Simulation summary

* Pb3GeSi6 (R3m, No. 160): PET-MAD-S 1.6 (machine-learned potential) average volume per atom 26.2 Å3/atom